Simulation summary

formula	space group	method	formation energy [eV per atom]
ordered Ba0.25Sr0.5Ca0.25Te	Cmmm, No. 65	SCAN	-1.93